Simulation summary

AuCuAl2O4 in P-6m2, no. 187 | DFT-PBE | formation energy -1.95 eV atom⁻¹
Ge2SSe3, 2D form | DFT-PBE | formation energy -0.14 eV atom⁻¹
AgHg2GaS4 in Pmn2_1, no. 31 | PET-OMAD-S (machine-learned potential) | formation energy -0.36 eV atom⁻¹
NbW2MoSe8 in Pmm2, no. 25 | PBE+D3(BJ) | formation energy -0.66 eV atom⁻¹
Ga4AlAs5 in I-4m2, no. 119 | DFT (LDA) | formation energy -0.36 eV atom⁻¹
Hf3CN2 in I4/mmm, no. 139 | DFT-PBEsol | formation energy -1.71 eV atom⁻¹
NiFe in Pm-3m, no. 221 | MACE-MPA-0 (machine-learned potential) | formation energy 0.06 eV atom⁻¹
BiVS4 in P2/m, no. 10 | PBE+D3(BJ) | formation energy -0.53 eV atom⁻¹
VN in P63/mmc | WC | formation energy -1.20 eV atom⁻¹ [experiment: VN (cubic, Fm-3m): formation enthalpy -217.1 kJ/mol (298 K)]
MgCdHf2O6 in R3, no. 146 | DFT-r2SCAN (remark: doubtful: it includes the strain energy of another functional's geometry) | formation energy -3.16 eV atom⁻¹
ScInGa2O6 in R3 | DFT-r2SCAN (remark: doubtful: it includes the strain energy of another functional's geometry) | formation energy -2.42 eV atom⁻¹
Ag4GeSiSb4 in Amm2, no. 38 | DFT-PBEsol | formation energy 0.26 eV atom⁻¹
PtHgSb3 in I4mm, no. 107 | DFT (LDA) (remark: doubtful: it includes the strain energy of another functional's geometry) | formation energy 0.11 eV atom⁻¹
Nb5N6 in P6_3/mcm, no. 193 | DFT-PBEsol (remark: doubtful: it includes the strain energy of another functional's geometry) | formation energy -1.32 eV atom⁻¹
VNb2TaS8 in Cmmm, no. 65 | DFT-r2SCAN (remark: doubtful: it includes the strain energy of another functional's geometry) | formation energy -1.06 eV atom⁻¹
MgSn5O6 in P4mm | PBE+D3(BJ) | formation energy -1.51 eV atom⁻¹
HgZn5Se6 in Pm | DFT-PBEsol | formation energy -0.57 eV atom⁻¹
ScGe2BiSe5 in P3m1 | rev-vdW-DF2 | formation energy -0.64 eV atom⁻¹
ZrPt3SSe7 in P3m1, no. 156 | PBE+D3(BJ) | formation energy -0.66 eV atom⁻¹
FeCoNi in P3m1, no. 156 | MACE-MPA-0 (machine-learned potential) | formation energy 0.03 eV atom⁻¹
NaSrCo2F7 in Imma, no. 74 | PBE+U | formation energy -2.99 eV atom⁻¹
Li2TaNbO6 in R-3, no. 148 | DFT-PBEsol (remark: doubtful: it includes the strain energy of another functional's geometry) | formation energy -2.71 eV atom⁻¹
GeSn3O4 in P4/mmm, no. 123 | DFT-PBE | formation energy -0.78 eV atom⁻¹
AgSe3 in Im-3m, no. 229 | PET-OMat-S (machine-learned potential) | formation energy 0.05 eV atom⁻¹
Ge2SbAsTe5 in P3m1 | r²SCAN+rVV10 (remark: doubtful: it includes the strain energy of another functional's geometry) | formation energy -0.04 eV atom⁻¹
W3MoSe4Te4 in P3m1, no. 156 | rSCAN (remark: doubtful: it includes the strain energy of another functional's geometry) | formation energy -0.38 eV atom⁻¹
FePt2Ni in P4/mmm, no. 123 | DFT-PBEsol (remark: doubtful: it includes the strain energy of another functional's geometry) | formation energy -0.17 eV atom⁻¹
CaHgF2I2 in R-3m, no. 166 | DFT-PBE | formation energy -1.67 eV atom⁻¹
MgRu2 in Fd-3m, no. 227 | DFT-PBEsol | formation energy 0.23 eV atom⁻¹
Pb2TiRuO6 in Pmm2 | DFT-PBE | formation energy -1.60 eV atom⁻¹
CdHg2S3 in Imm2 | MACE-MPA-0 (machine-learned potential) | formation energy -0.30 eV atom⁻¹
WMoO6 in P4/mmm, no. 123 | DFT-PBEsol (remark: doubtful: it includes the strain energy of another functional's geometry) | formation energy -2.01 eV atom⁻¹